Simulation summary

niobium diphosphide (P6/mmm) | DFT-r2SCAN | mean density of states in a window of roughly ±0.2 eV centred on E_F 0.658 states/eV per atom | average Fermi velocity 6.481 10⁵ m/s
Au4Ga3Bi3 (P3m1), +1% biaxial strain in the (0001) plane, other dimensions held | DFT-r2SCAN | mean density of states in a window of roughly ±0.2 eV centred on E_F 0.393 states/eV per atom | strain energy per atom 2.404 meV/atom | average in-plane stress (tensile positive) 1.621 GPa
MgAu5Ag2 (I4/mmm), biaxially strained by +1.5% in the (100) plane | LAK | mean density of states in a window of roughly ±0.2 eV centred on E_F 0.263 states/eV per atom
Hf2Mn3Ga (R-3m) | vdW-DF-cx | mean density of states in a window of roughly ±0.2 eV centred on E_F 1.003 states/eV per atom
ScCuAl4Ge2 (R-3m), shear strain of +1.2% between the [0001] and [11-20] directions | HISS | mean density of states in a window of roughly ±0.2 eV centred on E_F 0.140 states/eV per atom | strain energy per atom 0.525 meV/atom | shear component of the stress tensor 0.785 GPa
Co3BSn (Pm-3m) | DFT-PBEsol | mean density of states in a window of roughly ±0.2 eV centred on E_F 0.670 states/eV per atom | G_Hill 98.58 GPa | Young's modulus E in the Hill approximation 257.2 GPa | elastic stiffness c11 432.0 GPa | elastic stiffness c12 112.5 GPa | elastic stiffness c44 70.61 GPa
CrAs2Se6 (R3), +0.8% biaxial strain in the (0001) plane | rev-vdW-DF2 | mean density of states in a window of roughly ±0.2 eV centred on E_F 0.492 states/eV per atom | spin polarization near the Fermi level 78.61 % | largest single-site spin moment (m_max) 2.436 μB | strain energy per atom 0.371 meV/atom | average in-plane stress (tensile positive) 0.389 GPa
Y2Pt3PdSn2 (P3m1) | N12 | mean density of states in a window of roughly ±0.2 eV centred on E_F 0.448 states/eV per atom
americium(III) chloride (P63/m) | MS0 (remark: doubtful) | mean density of states in a window of roughly ±0.2 eV centred on E_F 1.719 states/eV per atom | spin polarization near the Fermi level 100 %
HfFe4Al (F-43m), parallel spins | DFT-r2SCAN | mean density of states in a window of roughly ±0.2 eV centred on E_F 0.779 states/eV per atom | spin polarization near the Fermi level -25.35 % | largest single-site spin moment (m_max) 2.268 μB
TaRhCo2 (P4/mmm), biaxially strained by -3% in the (100) plane, cell otherwise fixed | DFT (LDA) | mean density of states in a window of roughly ±0.2 eV centred on E_F 0.816 states/eV per atom | average Fermi velocity 3.255 10⁵ m/s
EuMg2Ge2 (I4/mmm) | DFT-PBEsol | mean density of states in a window of roughly ±0.2 eV centred on E_F 0.794 states/eV per atom | spin polarization near the Fermi level 51.34 % | largest single-site spin moment (m_max) 6.562 μB
Sb2RuFeO6 (P4/mmm) | MS2 (remark: doubtful: the run may have ended in a false, metastable or unconverged electronic or spin state) | mean density of states in a window of roughly ±0.2 eV centred on E_F 0.550 states/eV per atom | spin polarization near the Fermi level -81.91 % | largest single-site spin moment (m_max) 1.121 μB
SrPd2In (Pmma), -2% biaxial strain in the (001) plane | DFT-r2SCAN | mean density of states in a window of roughly ±0.2 eV centred on E_F 0.385 states/eV per atom | strain energy per atom 7.826 meV/atom | average in-plane stress (tensile positive) -2.825 GPa
InAl3N2P2 (Cmm2), on the lattice of InAl3N2As2 | DFT-PBEsol | mean density of states in a window of roughly ±0.2 eV centred on E_F 0.207 states/eV per atom
Ta2Se3 (P21/m), biaxially strained by +3% in the (001) plane, cell otherwise fixed | DFT-r2SCAN | mean density of states in a window of roughly ±0.2 eV centred on E_F 0.413 states/eV per atom | strain energy per atom 15.73 meV/atom | average in-plane stress (tensile positive) 3.799 GPa
YAgSi (P-62m) | DFT-PBEsol | mean density of states in a window of roughly ±0.2 eV centred on E_F 0.163 states/eV per atom
Ti2Ta2Cr2C3 (C2/m), on the lattice of Ti2Ta2Nb2C3 | rSCAN | mean density of states in a window of roughly ±0.2 eV centred on E_F 0.496 states/eV per atom
Y4SnSiS2 (I-4m2) | DFT-HSE06 | mean density of states in a window of roughly ±0.2 eV centred on E_F 0.135 states/eV per atom
Pd6CuAu (P2/m) | DFT-PBEsol | mean density of states in a window of roughly ±0.2 eV centred on E_F 1.481 states/eV per atom
Ag2NiSn (P4/nmm) | DFT-PBEsol | mean density of states in a window of roughly ±0.2 eV centred on E_F 0.457 states/eV per atom | G_Hill 31.00 GPa | Young's modulus E in the Hill approximation 85.59 GPa | elastic stiffness c11 165.6 GPa | elastic stiffness c12 87.93 GPa | elastic stiffness c13 109.9 GPa
MgLaAgGa2 (I-4m2) | DFT-PBEsol | mean density of states in a window of roughly ±0.2 eV centred on E_F 0.496 states/eV per atom
Pd2NiIn (P4/mmm), at the lattice parameters of Pd2AuIn | DFT-HSE06 | mean density of states in a window of roughly ±0.2 eV centred on E_F 0.543 states/eV per atom | spin polarization near the Fermi level -64.71 % | G_Hill 39.43 GPa | Young's modulus E in the Hill approximation 103.6 GPa | elastic stiffness c11 142.3 GPa | elastic stiffness c12 60.67 GPa
beta-tin (I41/amd), uniaxially strained by +2.4% along [001] | DFT-r2SCAN | mean density of states in a window of roughly ±0.2 eV centred on E_F 0.446 states/eV per atom | average Fermi velocity 12.86 10⁵ m/s | stress along the uniaxial loading direction (positive for tension) 1.499 GPa
L11 PtCu (R-3m), -1.6% biaxial strain in the (10-10) plane | r²SCAN+rVV10 | mean density of states in a window of roughly ±0.2 eV centred on E_F 0.403 states/eV per atom | average Fermi velocity 7.721 10⁵ m/s
In4N2AsSb (P-4m2), +1.5% uniaxial strain along [100] | DFT-PBEsol | mean density of states in a window of roughly ±0.2 eV centred on E_F 0.259 states/eV per atom | strain energy per atom 1.123 meV/atom | stress along the uniaxial loading direction (positive for tension) 1.083 GPa
Co3Pt2Ni3 (R-3m) | SCAN+rVV10 | mean density of states in a window of roughly ±0.2 eV centred on E_F 0.784 states/eV per atom | spin polarization near the Fermi level -63.44 % | largest single-site spin moment (m_max) 2.119 μB
In3Au2Sb3P2 (C2/m) | DFT-r2SCAN | mean density of states in a window of roughly ±0.2 eV centred on E_F 0.407 states/eV per atom
Ca3TaO6 (C2/m), biaxially strained by +1.5% in the (100) plane | DFT-r2SCAN | mean density of states in a window of roughly ±0.2 eV centred on E_F 0.936 states/eV per atom | strain energy per atom 3.729 meV/atom | average in-plane stress (tensile positive) 3.030 GPa
Pt4NiHg (P4/mmm) | HSEsol | mean density of states in a window of roughly ±0.2 eV centred on E_F 0.392 states/eV per atom | largest single-site spin moment (m_max) 1.265 μB
Ca4Ir2Ni2AlGa (C2) | DFT-HSE06 | mean density of states in a window of roughly ±0.2 eV centred on E_F 0.412 states/eV per atom
Ag3Pd3InSb (Imm2), biaxially strained by +2.4% in the (010) plane, cell otherwise fixed | rev-vdW-DF2 | mean density of states in a window of roughly ±0.2 eV centred on E_F 0.389 states/eV per atom